DFT results

r2SCAN+rVV10 run on clean Cu2O(111) slab, surface O atom (bonded to 3 Cu, and to Zn of the adsorbate; 0.3 Å below the adsorbate-free surface's top heavy atom) beside reacted ZnEt2 (split into C2H5Zn (on Cu and O) and C2H5O (with O from the slab, with no bond to the surface)), coverage 0.81 per nm² (remark: another termination may be more stable; the surface is metastable, as it has a lower form; includes a rearrangement of the slab; other products may be lower) finished: shortest bond length O-Cu = 1.84 Å, longest bond length O-Cu = 1.96 Å, bond length O-Zn (to the adsorbate) = 2.03 Å